formula & symmetry & system & method & result \\
\hline
tetragonal AlCd$_2$AgSe$_4$ & I$\bar{4}$2m & - & an optimally tuned hybrid (PBE-based, with a spin-orbit correction) & computed energy difference ΔE$_g$ between the smallest direct and fundamental band gaps using the optimally tuned (OT) hybrid 0.00 eV \\
orthorhombic Zn$_2$HgSeS$_2$ & Cmc2$_1$ & - & r2SCAN+rVV10 & density 5.93 g/cm³; formation energy with respect to competing phases 47 meV atom⁻¹; E$_{coh}$ per atom 2.85 eV atom⁻¹ \\
tetragonal In$_2$SiO$_5$ & I4$_1$/amd & - & Boltzmann equation in r2SCAN & r2SCAN BTE coherent share of κ$_{lat}$ at 300 K 3.72 %; highest-to-lowest directional ratio of lattice thermal conductivity κ$_l$ at 300 K obtained by solving the BTE with r2SCAN force constants 1.60; minimum principal component of κ$_{ph}$(300 K) from the BTE at the r²SCAN level 7.73 W/(m·K); average phonon linewidth-to-frequency ratio at 300 K from the Boltzmann transport equation with r2SCAN 1.54 %; mean phonon thermal conductivity at 300 K calculated with the r2SCAN functional 10.8 W/(m·K) \\
monoclinic Zn$_2$MgTe$_3$ & Cc & - & Boltzmann equation in r2SCAN+rVV10 & highest-to-lowest directional ratio of lattice thermal conductivity κ$_l$ at 300 K obtained by solving the BTE with r2SCAN force constants 1.12; minimum principal component of κ$_{ph}$(300 K) from the BTE at the r²SCAN level 11.03 W/(m·K); average phonon linewidth-to-frequency ratio at 300 K from the Boltzmann transport equation with r2SCAN 1.03 %; isotropically averaged lattice contribution to the thermal conductivity at 300 K (vdW-corrected r2SCAN) 11.6 W/(m·K) \\
monoclinic OsTaTi$_4$ & C2/m & (10$\bar{1}$) face & r²SCAN & WF 3.44 eV \\
tetragonal MoZnSr$_2$O$_6$ & I4/m & - & Boltzmann equation in r2SCAN & r2SCAN BTE coherent share of κ$_{lat}$ at 300 K 34.09 %; highest-to-lowest directional ratio of lattice thermal conductivity κ$_l$ at 300 K obtained by solving the BTE with r2SCAN force constants 1.20; minimum principal component of κ$_{ph}$(300 K) from the BTE at the r²SCAN level 1.63 W/(m·K); average phonon linewidth-to-frequency ratio at 300 K from the Boltzmann transport equation with r2SCAN 7.17 %; mean phonon thermal conductivity at 300 K calculated with the r2SCAN functional 1.73 W/(m·K) \\
rhombohedral Be$_3$Fe$_2$B & R$\bar{3}$m & - & Meep, on r2SCAN & wire-grid polarizer extinction ratio at 248 nm 29.6 dB; transmittance of the wire-grid polariser at a wavelength of 248 nm 44 % \\
monoclinic WCaSrBaO$_6$ & Cm & (001) face & r2SCAN+rVV10 & surface energy γ 1.32 J/m^2 \\
monoclinic DyCl$_3$ & C2/m & - & r2SCAN+rVV10 & G-modulus 6 GPa; Young's modulus E 16 GPa \\
Sc4Bi2O & I4/mmm & - & r²SCAN & density 6.90 g/cm³; formation energy with respect to competing phases 104 meV atom⁻¹; E$_{coh}$ per atom 4.72 eV atom⁻¹; N(E$_F$) 0.52 per eV per atom \\
monoclinic Be$_2$MgSe$_3$ & Cc & - & G0W0 from r2SCAN & electron energy at the onset of rapid impact ionization from G0W0 8.77 eV; computed G0W0 quasiparticle gap used in the ionisation rate calculation 4.38 eV; onset energy of fast impact ionization for holes (G0W0) 12.1 eV; hot-electron lifetime 15 eV above the conduction band edge (G0W0) 0.69 fs \\
triclinic NiCaAs$_2$O$_7$ & P$\bar{1}$ & - & r2SCAN+U & magnetization M 0.00 μ_B/atom \\